Calculated properties

When SiCl2SiCl3(ads) → SiCl3(ads) + SiCl2(ads) on IrSi(011) with Si termination, axes b < a < c is calculated with optB88-vdW//rev-vdW-DF2 (remark: not checked against measurements), the Δ_rE for separately adsorbed species is -1.33 eV.
We ran optB88-vdW//rev-vdW-DF2 on loss of one O atom from adsorbed WOI3 to the surface, forming WI3* and O*, on Si-terminated WSi2(112) in the tetragonal phase (remark: this method puts whole depositions too far uphill; the surface itself rearranges) and found that its Δ_rE for separately adsorbed species is -0.91 eV.